formula, case, method, remark, result
(0001)-oriented wurtzite AlN between shorted (111)-oriented platinum electrodes, "8 cation planes thick, fcc Pt strained to fit the film, abrupt single-domain model, with 1/3 N added for each outermost cation at its top interface, polarized toward the top interface", PBEsol on r²SCAN+rVV10 geometries, the same calculation in HSE06 missed its lab check; an electrode reconstructed, electron barrier (interface that the polarization points away from) 2.98 eV; electron barrier (interface that the polarization points toward) 2.56 eV; hole barrier (interface that the polarization points away from) 1.23 eV; hole barrier (interface that the polarization points toward) 1.65 eV
polar orthorhombic HfO2(111) thin film (space group Pca2_1) with palladium (111) top and bottom electrodes shorted together, "6 cation planes thick, fcc Pd strained to fit the film, abrupt single-domain model, polarization counted from cubic fluorite", spin-polarized r²SCAN+rVV10 on geometries relaxed without spin, the same calculation in r2SCAN+rVV10 missed its lab check; includes any change in the interface's bonding, change in the electron barrier on polarization switching (pointing away from the electrode minus toward it) 0.17 eV
single Ag atom adsorbed at the B step edge (triangular microfacet) of Al(111), -, transition-state theory on r²SCAN+rVV10, this method missed its lab check on barriers, rate per path of descending the step by a hop (25 °C) 3.6e+08 s⁻¹; rate per path of descending the step by a hop (100 °C) 2e+09 s⁻¹; rate per path of descending the step by a hop (250 °C) 1.3e+10 s⁻¹; rate per path of descending the step by a hop (400 °C) 3.9e+10 s⁻¹
wz-GaN with a cation-site Cr concentration of 16.7%, "stress-free, one quasi-random Ga40Cr8N48 cell, uniform polarization reversal through the layered hexagonal structure", DFT (r2SCAN), not checked against measurements, "switching barrier 345.3 meV per formula unit; energy of the reversed state relative to the start, with the dopants left in place 3.7 meV per formula unit; spontaneous polarization (half the charge switched along c) 129.8 μC/cm²"
interstitial Ru in amorphous Sc2O3, "charge +2, Fermi level at mid-gap, mean over cells' lowest sites", PBEsol on r²SCAN geometries, not checked against measurements; a learned potential made the glass; the glass settled further in some cells, solution energy (against bulk Ru) 2.73 eV; solution energy (against a free Ru atom) -5.04 eV
amorphous SiO2 with 4.1 OH/nm², "band of the skeletal bend at Si bonded to C and three O (mixed with the symmetric Si-O stretch of O bonded to two Si; the higher in wavenumber of 2 such; one mode per cell) at the reacting site after the step O-H* + SiPh(OMe)3 → O-SiPh(OMe)2* + MeOH, 1.5 nm² cell", rev-vdW-DF2, "such values missed their lab check in r2SCAN+rVV10; one small patch, and a learned potential made the glass; the product may have lower forms; less sure, as it couples to atoms that were held", harmonic wavenumber 746 cm-1
a-GaZnO (Ga:Zn = 1:2), "Ga atom (bonded to 4 O; 3.04 Å from the defect) at interstitial H (charge +1; as a hydroxyl; nearest metals Zn at 2.3 Å, Zn at 2.5 Å, Ga at 2.6 Å, Zn at 2.8 Å and Zn at 2.9 Å)", DFT (r2SCAN), "not checked against measurements; a learned potential made the glass; without the cell's charged background, about 0.2 eV higher per unit of positive charge; with the core hole its sign may differ", initial-state Ga 1s binding-energy shift (relative to its element's mean in the defect-free film) -0.37 eV; initial-state Ga 1s binding-energy shift (relative to the same atom without the defect) 0.18 eV
a-InGaO (In:Ga = 3:1), "O atom (bonded to 3 In and 1 Ga; 3.33 Å from the defect) at an O vacancy holding one H (charge -1; as H on metal; the missing O was bonded to 4 In; nearest metals In at 2.0 Å, In at 2.3 Å, In at 2.3 Å, In at 2.3 Å and In at 3.6 Å)", LAK on r²SCAN geometries, "such values missed their lab check; a learned potential made the glass; it may ionize in a larger cell; metals trap two of the electrons, and in HSE06 such forms are almost never as stable as charge +1", quadrupole coupling C_Q of ¹⁷O -1.69 MHz
"Al2O3-covered, gallium-terminated GaAs(001)", O atom (bonded to 2 Ga at 1.82 to 1.97 Å and 1 Al at 1.84 Å; 1.8 Å from the defect's centre; 0.3 Å into the amorphous Al2O3 from the interface) at a Ga dangling bond (backed by two As and one O) (charge +1; 0.9 Å into the GaAs from the interface) in a stack, r²SCAN ΔSCF on HSE06 geometries, atoms' shifts narrowly missed their lab check; one small model of the interface, core-level O 1s binding-energy shift (relative to the same atom without the defect) 0.61 eV
amorphous Ta2O5 with 4.7 OH per nm², "etch step *Ta + *OH + HI(g) → *Ta-I + H2O(g) (HI turning OH into H2O), at a site with one Ta that starts bonded to O at 1.86, O at 1.90, O at 1.93, O at 1.97, O at 2.16 and O at 2.17 Å, 1.27 nm² cell", r²SCAN+rVV10, "not checked against measurements; a better way to the gas may need less; a higher saddle may lie on the way; one patch of a glass that a learned potential made; the saddle covers only a later part of the step; the surface is metastable, as it has a lower form", "overall barrier (largest rise from any state to a later one, desorption included) 0.62 eV"
"diamond(100)-(2×1), with one H on each dimer atom, after adsorbing 4.0 HF per nm²", 1.01 nm² cell, RPBE//r²SCAN+rVV10, "a rebuilt layer, which a real surface needn't reach; r2SCAN+rVV10 missed its lab check on level shifts", shift of the vacuum level from the unmodified surface (against the potential deep in the slab) 0.81 eV
reactant complex of the gas-phase protolysis Al(CH3CH(CH3)O)(CH3)(NH2) + NH3 → Al(CH3CH(CH3)O)(NH2)2 + CH4, singlet, ωB97X-D3(BJ), -, Al-C distance (bond that the reaction breaks) 1.96 Å; Al-C Mayer bond order (bond that the reaction breaks) 1.08; H-N distance (bond that the reaction breaks) 1.01 Å; H-N Mayer bond order (bond that the reaction breaks) 0.96; Al-N distance (bond that the reaction forms) 2.05 Å; Al-N Mayer bond order (bond that the reaction forms) 0.53